compound, case, functional, remark, O-C distance in the transition state (breaking bond) [Å], magnitude of the transition state's imaginary frequency (rigid slab) [cm-1], net Bader charge on the adsorbate in the transition state [e], zero-point correction to the forward barrier [eV]
*CFO → *CF + *O over Rh(211), -, rev-vdW-DF2, -, 1.87, 433, -0.83, -0.06
elementary step HCOOH* → CHOH* + O* on Cl-covered Mo(110) with 8.9 preadsorbed Cl atoms per nm², surface cell area 1.12 nm², rev-vdW-DF2, "the layer rearranges into a higher form than its reference, and a lower one may exist", 1.69, 196, -0.87, -0.02
CO2* → CO* + O* on Ru(0001) precovered with 11.8 O/nm², surface cell area 1.02 nm², rev-vdW-DF2, -, 1.84, 348, -0.73, -0.06
the reaction CFO* → CF* + O* on Cu(111), -, rev-vdW-DF2, -, 2.00, 408, -1.10, -0.06